First-principles data

Within GGA-PBE, a freestanding sheet of molybdenum(IV) sulfide (isotropic in-plane strain of +2.4%) is found to have a strain energy of 16.41 meV/atom and a mean in-plane 2D stress (positive = tensile) of 3.593 N/m.

rhombohedral Al2GaB2N5 (No. 160) (-1.2% uniaxial strain parallel to [0001]) was studied in SevenNet-l3i5 (machine-learned potential), where its strain energy equals 2.150 meV/atom and its tension-positive uniaxial stress equals -6.398 GPa.

Within CHGNet 0.3.0 (machine-learned potential), tetragonal GaInCu2Se4 (No. 82) (+1.5% (100) biaxial strain) is found to have a strain energy of 0.743 meV/atom and an avg. in-plane stress (+ = tension) of 0.349 GPa.

Within SevenNet-l3i5+D3(BJ) (machine-learned potential), monoclinic MoSSe (No. 8) (+0.5% (100) biaxial strain) is found to have a strain energy of 0.650 meV/atom and an avg. in-plane stress (+ = tension) of 1.096 GPa.

Within EAM (force field), monoclinic MoW2Ta (No. 10) (-1% uniaxial strain parallel to [010]) is found to have a strain energy of 1.680 meV/atom and a tension-positive uniaxial stress of -3.298 GPa.

stannite copper cadmium tin selenide (+1% (001) biaxial strain) was studied in GGA-PBEsol, where its strain energy equals 0.664 meV/atom.

Within EAM (force field), orthorhombic Mo4Ta3Ti (No. 35) (+1% (010) biaxial strain) is found to have a strain energy of 3.485 meV/atom and an avg. in-plane stress (+ = tension) of 3.290 GPa.

α-quartz SiO2 (P3221) (+3.6% biaxial strain in the (0001) plane) was studied in PET-OMat-S (machine-learned potential), where its strain energy equals 9.149 meV/atom and its avg. in-plane stress (+ = tension) equals 2.913 GPa.

C15 yttrium dialuminide (+1.5% (001) biaxial strain) was studied in PET-OMAD-S (machine-learned potential), where its strain energy equals 4.634 meV/atom and its avg. in-plane stress (+ = tension) equals 2.474 GPa.

A freestanding sheet of cadmium(II) fluoride (uniaxial strain of +3.2% parallel to the shortest primitive vector, no Poisson relaxation) was studied in r2SCAN meta-GGA, where its strain energy equals 4.475 meV/atom and its uniaxial membrane stress (negative in compression) equals 1.484 N/m.

Within SevenNet-0 (machine-learned potential), tetragonal BiAgGe2P4 (No. 82) (+1% (001) biaxial strain) is found to have a strain energy of 0.918 meV/atom and an avg. in-plane stress (+ = tension) of 0.622 GPa.

Within spline MEAM (force field), open-framework silicon (Si24) (No. 63) (+1.5% (100) biaxial strain) is found to have a strain energy of 6.556 meV/atom and an avg. in-plane stress (+ = tension) of 3.119 GPa.